Calculated properties

MgZnAl4O8 (F-43m), neutral H interstitial, 28-atom cell | PBEsol | net spin moment of the cell 1 μB | largest spin moment on one atom 0.297 μB
γ-SnF2 (P41212), In substituting for Sn, 25% In | PBE | net spin moment of the cell 1 μB | largest spin moment on one atom 0.837 μB
W<sub>3</sub>S<sub>4</sub>Se<sub>2</sub> (Cm), neutral antisite W on the Se sublattice (site 2 of 2), calculated in a cell of 27 atoms | LDA | net spin moment of the cell 2 μB | largest spin moment on one atom 1.147 μB
Ge2SiN4 (I-42d), neutral Ge vacancy, 28-atom cell | PBE | net spin moment of the cell 4 μB | largest spin moment on one atom 0.459 μB
chalcopyrite AISe (I-42d), substitutional Sn impurity at the In site, 1 out of 8 | HSE06 | net spin moment of the cell 0.999 μB | largest spin moment on one atom 0.073 μB
β-YDS, substitutional Ga impurity at the Si site, with 25% gallium | revTPSS | net spin moment of the cell 0.998 μB | largest spin moment on one atom 0.389 μB
Li<sub>2</sub>TaPO<sub>6</sub> (R3), neutral P vacancy, calculated in a cell of 40 atoms | r2SCAN (remark: doubtful: the moment doesn't fit the electron count, so bands are partly filled on this k-mesh) | net spin moment of the cell 2.218 μB | largest spin moment on one atom 0.450 μB
Hf<sub>3</sub>SnO<sub>8</sub> (Immm), neutral Hf vacancy (site 2 of 2), calculated in a cell of 24 atoms | r2SCAN (remark: doubtful) | net spin moment of the cell 2.092 μB
2H-copper(I) aluminate, substitutional Mg impurity at the Al site, -1% biaxial strain in the (0001) plane, 1/8 doping | PBEsol | net spin moment of the cell 0.999 μB | largest spin moment on one atom 0.110 μB
Hf<sub>3</sub>Si<sub>3</sub>N<sub>8</sub> (R3), substitutional C impurity at the N site (next to 3 Si), 1 out of 16 | PBE | net spin moment of the cell 1 μB | largest spin moment on one atom 0.827 μB
Pb<sub>2</sub>ZrTiO<sub>6</sub> (lead zirconate titanate 50/50) (P4mm), substitutional vanadium impurity at the Ti site, 1 out of 4 | LDA | net spin moment of the cell 1 μB | largest spin moment on one atom 0.951 μB
In2GaAlN4 (P21), Fe substituting for Ga, 1 in 4 | r2SCAN+rVV10 | net spin moment of the cell 5 μB | largest spin moment on one atom 3.571 μB
GeSi<sub>3</sub>O<sub>8</sub> (C2), substitutional B impurity at the Si site (site 2 of 2), 1 out of 6 | PBE+D3(BJ) | net spin moment of the cell 1 μB | largest spin moment on one atom 0.246 μB
CdI2-type MgBr2 (P-3m1), Se substituting for Br, under -0.5% of biaxial strain in the (0001) plane, 1 in 18 | r2SCAN+D3(BJ) | net spin moment of the cell 1 μB | largest spin moment on one atom 0.481 μB
MgSiO<sub>3</sub> (magnesium metasilicate) (C2/m), neutral Si vacancy, calculated in a cell of 30 atoms | PBE (remark: doubtful: the moment doesn't fit the electron count, so bands are partly filled on this k-mesh) | net spin moment of the cell 2.346 μB | largest spin moment on one atom 0.864 μB
K<sub>4</sub>NaCl<sub>5</sub> (I4/m), neutral K vacancy, calculated in a cell of 30 atoms | PBEsol | net spin moment of the cell 0.987 μB | largest spin moment on one atom 0.074 μB
Al3As2Sb (Imm2), Sn substituting for Sb, 1 in 5 | PBE+D3(BJ) (remark: doubtful: the moment doesn't fit the electron count, so bands are partly filled on this k-mesh) | net spin moment of the cell 0.541 μB | largest spin moment on one atom 0.165 μB
In<sub>2</sub>SeS, substitutional As impurity at the Se site in a sheet, 1 out of 8 | PBEsol | net spin moment of the cell 1 μB | largest spin moment on one atom 0.213 μB
Cd<sub>3</sub>HgTe<sub>4</sub> (R3m), substitutional As impurity at the Te site (site 1 of 4), 1 out of 16 | PBE (remark: doubtful) | net spin moment of the cell 0.130 μB | largest spin moment on one atom 0.014 μB
InGaN<sub>2</sub> (P3m1), substitutional Zn impurity at the Ga site, 1 out of 9 | PBE (remark: doubtful) | net spin moment of the cell 0.282 μB | largest spin moment on one atom 0.027 μB
InGaAl₂Se₆ (#146), neutral Inᵢ defect, 30-atom host supercell | LDA (remark: doubtful) | net spin moment of the cell 0.000 μB | largest spin moment on one atom 0.000 μB
BN (boron nitride) (P-6m2), neutral B vacancy (site 2 of 2), calculated in a cell of 36 atoms | rev-vdW-DF2 (remark: doubtful: the moment doesn't fit the electron count, so bands are partly filled on this k-mesh) | net spin moment of the cell 0.764 μB | largest spin moment on one atom 0.157 μB
Pb<sub>3</sub>ZrTi<sub>2</sub>O<sub>9</sub> (P4mm), substitutional Ga impurity at the Pb site (site 1 of 3), 1 out of 6 | PBEsol (remark: doubtful) | net spin moment of the cell 0.377 μB | largest spin moment on one atom 0.147 μB
GeCu<sub>2</sub>O<sub>4</sub> (Fddd), substitutional Li impurity at the Cu site, 1 out of 8 | PBEsol (remark: doubtful) | net spin moment of the cell 0.067 μB
Al<sub>2</sub>SeS (P-6m2), neutral antisite Al on the S sublattice, calculated in a cell of 72 atoms | PBE+D3(BJ) | net spin moment of the cell 1 μB | largest spin moment on one atom 0.069 μB
Al2NP (P3m1), Si substituting for N (site 1 of 3), 1 in 9 | LDA (remark: doubtful) | net spin moment of the cell 0.254 μB | largest spin moment on one atom 0.032 μB
SrTiO<sub>3</sub> (strontium titanium oxide) (P4mm), substitutional Sc impurity at the Ti site, with 25% scandium | PBE (remark: doubtful) | net spin moment of the cell 0.004 μB | largest spin moment on one atom 0.001 μB
BaSrTi<sub>2</sub>O<sub>6</sub> (BST 50/50) (P4mm), neutral Ti vacancy (6-fold site), calculated in a cell of 30 atoms | RPBE (remark: doubtful: the moment doesn't fit the electron count, so bands are partly filled on this k-mesh) | net spin moment of the cell 3.875 μB | largest spin moment on one atom 0.531 μB
Ge<sub>3</sub>SiO<sub>8</sub> (C2), substitutional Bi impurity at the Ge site (site 2 of 2), with 16.7% bismuth | vdW-DF2 | net spin moment of the cell 1 μB | largest spin moment on one atom 0.290 μB
SnSbPS6 (R3), Ga substituting for Sn, 1 in 4 | HSEsol (remark: doubtful) | net spin moment of the cell 1 μB
Ge<sub>5</sub>Si (P3m1), substitutional Ga impurity at the Ge site (site 7 of 10), with 2.5% gallium | r2SCAN (remark: doubtful) | net spin moment of the cell 0.328 μB | largest spin moment on one atom 0.022 μB
C (Fmmm), P substituting for C, 1 in 48 | rVV10 (remark: doubtful: the moment doesn't fit the electron count, so bands are partly filled on this k-mesh) | net spin moment of the cell 0.556 μB | largest spin moment on one atom 0.035 μB